Formula; Method; Remark; E_th (thermochemical, 0 K) [eV]
gas-phase dissociative electron attachment e⁻ + ScH(OMe)2 → Sc(OMe)2⁻ + H; ωB97M-V//ωB97X-D3(BJ); not checked against measurements; 2.45
appearance of O⁺ from gaseous TaO2Br under electron impact (co-products: TaOBr + 2 e⁻); r²SCAN-D4//ωB97X-D3(BJ); "not checked against measurements; a ground state's spin is unsure"; 20.74
the gas-phase dissociative ionization e⁻ + W(CO)4(N2) → W(CO)3(N2)⁺ + CO + 2 e⁻; B2GP-PLYP-D3(BJ)//ωB97X-D3(BJ); not checked against measurements; 10.08
electron-impact dissociative attachment of MnBr(CO)3 gas forming Mn(CO)3 and Br⁻; ωB97M-V//ωB97X-D3(BJ); "not checked against measurements; the double hybrid and the other functionals disagree"; 0.31